First-principles data

bare β-Si3N4(0001), surface N atom (bonded to 2 Si, and to C of the adsorbate; 0.3 Å below the adsorbate-free surface's top heavy atom) beside reacted CHF3 (split into CHF (on N) and 2 × F (on Si)), coverage 0.67 per nm² by r2SCAN+rVV10 (remark: the surface is metastable, as it has a lower form; other products may be lower) => minimum N–Si bond length 1.90 Å, N-Si bond length (max) 2.00 Å, nitrogen–carbon bond distance to the adsorbate 1.27 Å